Q: What does r²SCAN+SOC give for In2BiSbS4 (P2/m)?
A: The formation energy is -0.33 eV/atom.

Q: What does rev-vdW-DF2 give for Ti$_{2}$MoZn$_{3}$ (P4/mmm) (remark: doubtful: it includes the strain energy of another functional's geometry)?
A: The formation energy is -0.09 eV/atom.

Task: estimate the LDA result for Ba$_{2}$Rh$_{2}$Zn (R-3m) (remark: doubtful: it includes the strain energy of another functional's geometry).
Answer: formation energy -0.15 eV/atom

Q: What does PBEsol give for Hg2MgSe2Te (Immm)?
A: The formation energy is -0.38 eV/atom.

Q: What does optB86b-vdW give for WPtS$_{3}$Se (Cm) (remark: doubtful: it includes the strain energy of another functional's geometry)?
A: The formation energy is -0.38 eV/atom.

Task: estimate the r2SCAN result for Rb$_{3}$Li$_{2}$I$_{5}$ (Immm).
Answer: formation energy -1.69 eV/atom

Q: What does AM05 give for HfZr$_{2}$Ru$_{3}$ (P4/mmm) (remark: doubtful: it includes the strain energy of another functional's geometry)?
A: The formation energy is -0.66 eV/atom.

Task: estimate the PBEsol result for Cs$_{4}$AuCl$_{3}$ (Pm-3m).
Answer: formation energy -1.53 eV/atom

Q: What does LDA give for K$_{2}$HgSe$_{2}$ (I4/mmm) (remark: doubtful: it includes the strain energy of another functional's geometry)?
A: The formation energy is -0.82 eV/atom.

Task: estimate the AM05 result for La4Ni3PtZn2 (Cm) (remark: doubtful: it includes the strain energy of another functional's geometry).
Answer: formation energy -0.47 eV/atom

Q: What does LDA give for ScCo3C (Pm-3m)?
A: The formation energy is -0.42 eV/atom.

Task: estimate the RPA@r²SCAN result for HfTa$_{2}$C$_{3}$ (Immm).
Answer: formation energy -0.86 eV/atom

Task: estimate the r²SCAN+SOC result for Ti$_{5}$MoSi$_{2}$ (P-4m2).
Answer: formation energy -0.48 eV/atom

Task: estimate the HSE06 result for TiNbPtAl$_{5}$ (Pmm2).
Answer: formation energy -0.60 eV/atom

Task: estimate the WC result for ZnHfO$_{3}$ (R-3).
Answer: formation energy -2.61 eV/atom

Task: estimate the r²SCAN+SOC result for Mo3Ir (P2/m) (remark: doubtful: it includes the strain energy of another functional's geometry).
Answer: formation energy 0.03 eV/atom